With vdW-DF3-opt1, we obtain for Hf2ZrS4Se2 [Cm] a calculated bandgap energy of 0.62 eV.